Computed values

aqueous-phase attack of the H2PO4⁻ ion that cleaves the Si–N bond of SiF3-NHSiH3 (a cluster representing silicon nitride), 3 extra explicit H2O, [etchant] = 1 M, associative alternative to the lowest pathway found by PBE0-D3(BJ)/SMD//B3LYP-D4 (remark: this method missed its lab check; ωB97M-V's Si-N barriers are far below those from measured etch rates) -> Gibbs free energy barrier at 25 °C (largest rise from the reactants or any preceding minimum) 37.8 kJ/mol